Simulation summary

We ran r2SCAN on Bi3(Se2O5)(SeO3)3F (space group P21) and found that its elastic constant (C46) is -1.5 GPa.

When BaZnS2 (space group #62) is calculated with r2SCAN+rVV10, the quadrupole coupling size (Zn) is 18.7 MHz and the highest NQR line (Zn) is 5.62 MHz.

We ran r2SCAN on W2As3 (space group C2/m) and found that its bulk modulus is 144 GPa.

When CaAu2 (space group Imma) is calculated with r2SCAN, the field gradient Vzz (Ca) is -0.36 ×10²¹ V/m², the field gradient's asymmetry (Ca) is 0.66, the quadrupole coupling size (Ca) is 0.353 MHz and the highest NQR line (Ca) is 0.072 MHz.